{"compound": "InGaZnO4 quenched into the amorphous state at 3 K ps⁻¹", "system": "O atom (bonded to 2 In and 1 Ga; 3.44 Å from the defect) at an O vacancy holding one H (charge -1; as H on metal; the missing O was bonded to 3 Ga; nearest metals Ga at 1.9 Å, Ga at 2.4 Å, Ga at 2.5 Å, Ga at 2.7 Å and Zn at 3.4 Å)", "method": "r2SCAN meta-GGA", "remark": "such values missed their lab check; a learned potential made the glass; it may ionize in a larger cell; metals trap two of the electrons, and in HSE06 such forms are almost never as stable as charge +1", "quadrupole coupling C_Q of ¹⁷O [MHz]": -4.78, "field-gradient asymmetry η": 0.66}
{"compound": "gas-phase dissociation [(ZnBr2)2]⁺ → ZnBr2⁺ + ZnBr2", "method": "ωB97M-V//ωB97X-D3(BJ)", "remark": "not checked against measurements", "dissociation energy at 0 K [eV]": 1.37}
{"compound": "beta-Ga2O3", "system": "carbon–carbon defect pair (C_O–C_O), charge -1, spin 1/2, on the O site with 3 Ga at a mean 1.87 Å and the O site with 3 Ga at a mean 1.87 Å, about C2h symmetry, nucleus: Ga with 5 O at 1.96 to 2.25 Å and 1 C at 1.99 Å, 1.99 Å from the atom with the most spin, mean of 2 alike", "method": "HSE06 hybrid DFT", "remark": "the isotropic part lacks core polarization", "principal ⁶⁹Ga hyperfine value (smallest in size) [MHz]": -84.5, "principal ⁶⁹Ga hyperfine value (middle in size) [MHz]": -89.1, "principal ⁶⁹Ga hyperfine value (largest in size) [MHz]": -89.5}
{"compound": "TiHNF* → TiNF* + H* on N/Ti-terminated TiN(100)", "method": "optB88-vdW//rev-vdW-DF2", "remark": "this method puts whole depositions too far uphill", "reaction energy (each species adsorbed separately) [eV]": 1.19}